triclinic C8H6O4 in P-1 / r²SCAN+rVV10 / electron density-of-states effective mass: 7.5 m0 / CB effective density of states at room temperature: 5.2e+20 cm^-3 / energy of the next conduction band above the lowest one: 0.17 eV / effective mass of holes: 7.3 m0 / DOS effective mass m*_DOS (holes): 8.8 m0 / effective valence band density of states (300 K): 6.5e+20 cm^-3
monoclinic KBeScF6 in P21/m / r²SCAN / electron density-of-states effective mass: 11 m0 / CB effective density of states at room temperature: 9.4e+20 cm^-3 / energy of the next conduction band above the lowest one: 0.21 eV / effective mass of holes: 9.8 m0 / DOS effective mass m*_DOS (holes): 7.7 m0 / effective valence band density of states (300 K): 5.3e+20 cm^-3
trigonal RbFeTeO6 in P312 / r²SCAN+U / electron density-of-states effective mass: 3.1 m0 / CB effective density of states at room temperature: 1.4e+20 cm^-3 / energy distance to the next-lowest conduction band with the same spin orientation: 0.46 eV / energy of the opposite-spin conduction band minimum above the CBM: 0.43 eV / effective mass of holes: 9.7 m0 / DOS effective mass m*_DOS (holes): 15 m0
monoclinic Eu2Zn(BO3)2 in C2/m / r²SCAN / electron density-of-states effective mass: 0.34 m0 / CB effective density of states at room temperature: 4.9e+18 cm^-3 / energy distance to the next-lowest conduction band with the same spin orientation: 0.11 eV / energy of the opposite-spin conduction band minimum above the CBM: 0.11 eV / effective mass of holes: 13 m0 / DOS effective mass m*_DOS (holes): 12 m0
triclinic C14H16FN5O3 in P-1 / r²SCAN+rVV10 / electron density-of-states effective mass: 4.7 m0 / CB effective density of states at room temperature: 2.5e+20 cm^-3 / energy of the next conduction band above the lowest one: 0.42 eV / effective mass of holes: 8.4 m0 / DOS effective mass m*_DOS (holes): 6.5 m0 / effective valence band density of states (300 K): 4.1e+20 cm^-3
CsBa2Nb3O10 in P4/mmm / r²SCAN / electron density-of-states effective mass: 0.88 m0 / CB effective density of states at room temperature: 2.1e+19 cm^-3 / energy of the next conduction band above the lowest one: 0.53 eV / effective mass of holes: 2.0 m0 / DOS effective mass m*_DOS (holes): 3.6 m0 / effective valence band density of states (300 K): 1.7e+20 cm^-3
triclinic Cu4(PO4)3 in P-1 / r²SCAN / electron density-of-states effective mass: 13 m0 / CB effective density of states at room temperature: 1.1e+21 cm^-3 / energy distance to the next-lowest conduction band with the same spin orientation: 0.00 eV / effective mass of holes: 22 m0 / DOS effective mass m*_DOS (holes): 12 m0 / effective valence band density of states (300 K): 1e+21 cm^-3
KMnF3 in Pnma / r²SCAN+U / electron density-of-states effective mass: 0.52 m0 / CB effective density of states at room temperature: 9.5e+18 cm^-3 / energy distance to the next-lowest conduction band with the same spin orientation: 1.45 eV / effective mass of holes: 12 m0 / DOS effective mass m*_DOS (holes): 30 m0 / effective valence band density of states (300 K): 4.1e+21 cm^-3
orthorhombic K2UOSe3 in Immm / r²SCAN+rVV10 / electron density-of-states effective mass: 5.3 m0 / CB effective density of states at room temperature: 3.1e+20 cm^-3 / energy of the next conduction band above the lowest one: 0.00 eV / effective mass of holes: 1.1 m0 / DOS effective mass m*_DOS (holes): 2.8 m0 / effective valence band density of states (300 K): 1.2e+20 cm^-3
tetragonal Ba2TiO3F in P4/nmm / r²SCAN+U / electron density-of-states effective mass: 2.4 m0 / CB effective density of states at room temperature: 9.1e+19 cm^-3 / energy distance to the next-lowest conduction band with the same spin orientation: 0.00 eV / effective mass of holes: 8.8 m0 / DOS effective mass m*_DOS (holes): 12 m0 / effective valence band density of states (300 K): 1e+21 cm^-3
NaAg2InF6 in P21/c / r²SCAN / electron density-of-states effective mass: 0.50 m0 / CB effective density of states at room temperature: 8.8e+18 cm^-3 / energy of the next conduction band above the lowest one: 2.30 eV / effective mass of holes: 15 m0 / DOS effective mass m*_DOS (holes): 12 m0 / effective valence band density of states (300 K): 1.1e+21 cm^-3
Cs2ZrBr4F2 in C2/m / r²SCAN+rVV10 / electron density-of-states effective mass: 9.7 m0 / CB effective density of states at room temperature: 7.6e+20 cm^-3 / energy of the next conduction band above the lowest one: 0.89 eV / effective mass of holes: 2.7 m0 / DOS effective mass m*_DOS (holes): 3.2 m0 / effective valence band density of states (300 K): 1.4e+20 cm^-3
trigonal NaCuCdF6 in P-31c / r²SCAN / electron density-of-states effective mass: 23 m0 / CB effective density of states at room temperature: 2.8e+21 cm^-3 / energy distance to the next-lowest conduction band with the same spin orientation: 0.00 eV / energy of the opposite-spin conduction band minimum above the CBM: 3.32 eV / effective mass of holes: 24 m0 / DOS effective mass m*_DOS (holes): 15 m0
triclinic LaCuW2O8 in P-1 / r²SCAN / electron density-of-states effective mass: 3.0 m0 / CB effective density of states at room temperature: 1.3e+20 cm^-3 / energy of the next conduction band above the lowest one: 0.50 eV / effective mass of holes: 4.6 m0 / DOS effective mass m*_DOS (holes): 4.6 m0 / effective valence band density of states (300 K): 2.5e+20 cm^-3
triclinic CoFe(PO4)2 in P1 / r²SCAN+U / electron density-of-states effective mass: 5.6 m0 / CB effective density of states at room temperature: 3.4e+20 cm^-3 / energy distance to the next-lowest conduction band with the same spin orientation: 0.55 eV / energy of the opposite-spin conduction band minimum above the CBM: 0.16 eV / effective mass of holes: 3.9 m0 / DOS effective mass m*_DOS (holes): 4.8 m0
cubic Cd4Be3Si3O12Te in P-43n / r²SCAN / electron density-of-states effective mass: 0.38 m0 / CB effective density of states at room temperature: 5.8e+18 cm^-3 / energy of the next conduction band above the lowest one: 1.97 eV / effective mass of holes: 9.5 m0 / DOS effective mass m*_DOS (holes): 24 m0 / effective valence band density of states (300 K): 3e+21 cm^-3
monoclinic Ba2P7Br in P21/m / r²SCAN+rVV10 / electron density-of-states effective mass: 1.2 m0 / CB effective density of states at room temperature: 3.3e+19 cm^-3 / energy of the next conduction band above the lowest one: 0.00 eV / effective mass of holes: 0.66 m0 / DOS effective mass m*_DOS (holes): 1.8 m0 / effective valence band density of states (300 K): 5.9e+19 cm^-3
monoclinic Ba2HgSbP in P21/m / r²SCAN+rVV10 / electron density-of-states effective mass: 1.7 m0 / CB effective density of states at room temperature: 5.7e+19 cm^-3 / energy of the next conduction band above the lowest one: 0.00 eV / effective mass of holes: 0.18 m0 / DOS effective mass m*_DOS (holes): 0.31 m0 / effective valence band density of states (300 K): 4.4e+18 cm^-3
CsTaCl6 in C2/c / r²SCAN+rVV10 / electron density-of-states effective mass: 5.3 m0 / CB effective density of states at room temperature: 3e+20 cm^-3 / energy of the next conduction band above the lowest one: 0.00 eV / effective mass of holes: 8.1 m0 / DOS effective mass m*_DOS (holes): 13 m0 / effective valence band density of states (300 K): 1.1e+21 cm^-3
triclinic C8H12CuN18O6 in P-1 / r²SCAN+rVV10 / electron density-of-states effective mass: 13 m0 / CB effective density of states at room temperature: 1.2e+21 cm^-3 / energy distance to the next-lowest conduction band with the same spin orientation: 1.96 eV / energy of the opposite-spin conduction band minimum above the CBM: 1.98 eV / DOS effective mass m*_DOS (holes): 11 m0 / effective valence band density of states (300 K): 9.1e+20 cm^-3
Cs2Li3Br5 in C2/m / r²SCAN+rVV10 / electron density-of-states effective mass: 0.38 m0 / CB effective density of states at room temperature: 5.8e+18 cm^-3 / energy of the next conduction band above the lowest one: 0.78 eV / effective mass of holes: 1.9 m0 / DOS effective mass m*_DOS (holes): 2.4 m0 / effective valence band density of states (300 K): 9.4e+19 cm^-3
monoclinic MnTcO4Cl in C2/m / r²SCAN+U / electron density-of-states effective mass: 6.4 m0 / CB effective density of states at room temperature: 4e+20 cm^-3 / energy distance to the next-lowest conduction band with the same spin orientation: 0.02 eV / effective mass of holes: 8.5 m0 / DOS effective mass m*_DOS (holes): 7.6 m0 / effective valence band density of states (300 K): 5.2e+20 cm^-3
cubic RuSeS in P213 / r²SCAN / electron density-of-states effective mass: 0.36 m0 / CB effective density of states at room temperature: 5.4e+18 cm^-3 / energy of the next conduction band above the lowest one: 1.55 eV / effective mass of holes: 1.9 m0 / DOS effective mass m*_DOS (holes): 6.1 m0 / effective valence band density of states (300 K): 3.8e+20 cm^-3
tetragonal Tm2Ge2O7 / r²SCAN / electron density-of-states effective mass: 0.44 m0 / CB effective density of states at room temperature: 7.2e+18 cm^-3 / energy of the next conduction band above the lowest one: 1.12 eV / effective mass of holes: 13 m0 / DOS effective mass m*_DOS (holes): 12 m0 / effective valence band density of states (300 K): 1e+21 cm^-3